Hf5TiCN5 (space group Pm) by r²SCAN+SOC => N(E) within ~0.4 eV of EF 0.302 states/eV per atom
BaAg₂Sb₂ (space group Cmme) by r2SCAN meta-GGA => N(E) within ~0.4 eV of EF 0.310 states/eV per atom
Sr₂PtNi₃Sb₄ (space group P4̄m2), neutral missing Sb atom (site 1 of 3), 30-atom cell by r2SCAN meta-GGA => N(E) within ~0.4 eV of EF 0.565 states/eV per atom
ScHf2Fe9 (space group R-3m), neutral Fe vacancy (site 1 of 3), 36-atom cell by r²SCAN+rVV10 => N(E) within ~0.4 eV of EF 0.598 states/eV per atom, DOS spin polarization near EF -35.25 %, net μ_spin per cell 52.86 Bohr magnetons, largest single-site spin moment (m_max) 2.753 Bohr magnetons
PtPd₃Te₈ (space group P3̄m1) by HSE06 hybrid DFT => N(E) within ~0.4 eV of EF 0.359 states/eV per atom
FePt2Ni (space group P4/mmm), Co substituting for Fe, 25% Co by r2SCAN meta-GGA => N(E) within ~0.4 eV of EF 0.624 states/eV per atom, DOS spin polarization near EF -52.39 %, net μ_spin per cell 18.67 Bohr magnetons, largest single-site spin moment (m_max) 3.389 Bohr magnetons
Ti₃ZnN (space group Cmcm), Cu incorporated on the Zn sublattice, 25% Cu by DFT-LDA => N(E) within ~0.4 eV of EF 0.755 states/eV per atom
Mo₅B₂P (space group Fmmm), Ga incorporated on the B sublattice, 1 in 8 by r²SCAN+D3(BJ) => N(E) within ~0.4 eV of EF 0.618 states/eV per atom
Zr₃IrGa₅ (space group P31m), Al incorporated on the Ga sublattice (12-fold site), 1 in 15 by r2SCAN meta-GGA => N(E) within ~0.4 eV of EF 0.408 states/eV per atom
LaIrAl₆ (space group P4/mmm) by HSE06 hybrid DFT => N(E) within ~0.4 eV of EF 0.266 states/eV per atom
Ta₃W₂Mo₂P₇ (space group P3m1) by r²SCAN+rVV10 => N(E) within ~0.4 eV of EF 0.335 states/eV per atom
rutile-type ruthenium dioxide, Cd incorporated on the Ru sublattice, 25% Cd by HSE06 hybrid DFT (remark: doubtful: the average over energy may be far from the value at the Fermi level itself, and can even change the other way) => N(E) within ~0.4 eV of EF 0.221 states/eV per atom